First-principles data

IGZO [P2/m], interstitial Fe atom, cation-ordered structure, lowest-energy configuration along the migration path by DFT-r2SCAN (remark: the supercell may bias an open shell's anisotropy; not checked against measurements) => lowest principal value of the force dipole tensor at defect charge q = +3, Fermi level at the top of the valence band (positive when it dilates the crystal) 9.9 eV, intermediate principal double-force moment of the defect (elastic dipole, positive = expansive), charge +3, Fermi level at the top of the valence band 18.1 eV, maximum principal elastic dipole, charge +3, E_F − E_VBM = 0 (positive for expansion) 42.4 eV
diamond cubic Si [Fd-3m], Zn on Si's site next to a vacancy of Si, in its lowest form at each charge by DFT-r2SCAN (remark: the spin is unsure) => lowest principal value of the force dipole tensor at defect charge q = -2, Fermi level at the top of the valence band (positive when it dilates the crystal) -11.1 eV, intermediate principal double-force moment of the defect (elastic dipole, positive = expansive), charge -2, Fermi level at the top of the valence band -4.2 eV, maximum principal elastic dipole, charge -2, E_F − E_VBM = 0 (positive for expansion) -4.2 eV
aluminum nitride, pair made of a Hf substitutional on Al and an Al vacancy defect, most stable configuration on the diffusion path by DFT-HSE06 (remark: a rival form or path lies close; not checked against measurements) => lowest principal value of the force dipole tensor at defect charge q = -2, Fermi level at the top of the valence band (positive when it dilates the crystal) -12.4 eV, intermediate principal double-force moment of the defect (elastic dipole, positive = expansive), charge -2, Fermi level at the top of the valence band 27.7 eV, maximum principal elastic dipole, charge -2, E_F − E_VBM = 0 (positive for expansion) 30.5 eV
β-gallium(III) oxide, interstitial Fe atom, most stable configuration on the diffusion path by DFT-HSE06 (remark: a rival form or path lies close; the supercell may bias an open shell's anisotropy; not checked against measurements) => lowest principal value of the force dipole tensor at defect charge q = +2, Fermi level at the top of the valence band (positive when it dilates the crystal) 11.5 eV, intermediate principal double-force moment of the defect (elastic dipole, positive = expansive), charge +2, Fermi level at the top of the valence band 19.6 eV, maximum principal elastic dipole, charge +2, E_F − E_VBM = 0 (positive for expansion) 24.2 eV